Calculated properties

[DD-PBE0 on HSE06 geometries] hexagonal GaN, arsenic–manganese defect pair (As_N–Mn_Ga), charge +1, spin 3/2, about Cs symmetry, nucleus: Ga with 4 N at 1.94 to 1.99 Å, 3.19 Å from the atom with the most spin, mean of 2 alike: ⁶⁹Ga nuclear quadrupole coupling eQV_zz/h = 11.7 MHz, net unpaired spin inside the atomic Voronoi polyhedron = 0.004 electrons